Simulation summary

crystal, symmetry, system, functional, remark, result
TaAl3, I4/mmm, D022 structure, r2SCAN, -, Bader charge of Al (on the site beside 8 Al and 4 Ta) 0.44 e
clean (111) surface of aluminum, -, "surface Al atom (bonded to 9 Al, and to W of the adsorbate; 0.1 Å below the adsorbate-free surface's top heavy atom) beside intact adsorbed WCl5, adsorbed at a surface density of 0.91 × 10¹⁴ per cm²", r²SCAN on r²SCAN+rVV10 geometries, may be in another magnetic state, "Bader charge of Al (ground state) 0.32 e; Bader charge of Al (with the core hole, counting its charge) -1.56 e"
hydroxylated (1-102) surface of α-Al2O3 with OH coverages of 4.1 nm⁻² (terminal) and 4.1 nm⁻² (bridging), -, "surface Al atom (bonded to 5 O, and to Cl of the adsorbate; 1.6 Å below the adsorbate-free surface's top heavy atom) beside reacted SiMe3Cl (split into C3H9Si (on O) and Cl (on Al)), adsorbed at a surface density of 0.82 × 10¹⁴ per cm²", r²SCAN on r²SCAN+rVV10 geometries, other products may be lower, "Bader charge of Al (ground state) 2.50 e; Bader charge of Al (with the core hole, counting its charge) 2.87 e"
cubic Cu, Fm-3m, "decohesion at a (111) layer of aluminum atoms substituting for copper, Γ_Al = 6.03 nm⁻² (1 per 3 primitive 2D cells), cell charge q = 0, cut between atomic planes spaced by 2.06 Å, post-cleavage state with Al on the geometry-optimized surface", r2SCAN, -, Bader charge of Al 1.36 e; shortest Al-Cu distance 2.53 Å; height of Al above the outermost host atom 0.12 Å
wurtzite AlN, P6_3mc, "Hf-N pair (Hf_Al–N_i), charge 0, atom: Al with 5 N at 1.90 to 1.93 Å, 1.9 Å from the defect", r2SCAN, -, Bader charge of Al (ground state) 2.43 e; change in the Bader charge of Al (from the perfect crystal) 0.03 e
rhombohedral AlLaO3, -, "F-vacancy pair (F_O–V_La), charge -2, atom: Al with 5 O at 1.86 to 1.91 Å and 1 F at 1.98 Å, 2.0 Å from the defect", r2SCAN, -, Bader charge of Al (ground state) 2.52 e; change in the Bader charge of Al (from the perfect crystal) 0.00 e
hydrogen-passivated Ge(100)-2×1 surface with a single H on every dimer atom, -, "Al atom (in C4H10AlO; bonded to O and C, and to Ge of the surface) of the adsorbed product of the step Ge-H* + AlMe2(OiPr) → Ge-AlMe(OiPr)* + CH4, adsorbed at a surface density of 0.78 × 10¹⁴ per cm²", r²SCAN on r²SCAN+rVV10 geometries, the product may have lower forms, "Bader charge of Al (ground state) 2.17 e; Bader charge of Al (with the core hole, counting its charge) 1.70 e; adsorbate's gain of Bader electrons with the core hole (which overstates the charge transfer) 1.02"
cubic RuSi, Pm-3m, Si-site Al, r2SCAN, -, Bader charge of Al 2.24 e; magnetic moment of Al 0 μB; relaxation volume 0.5 Å³; shortest Al-Ru distance 2.56 Å; shortest Al-Si distance 2.89 Å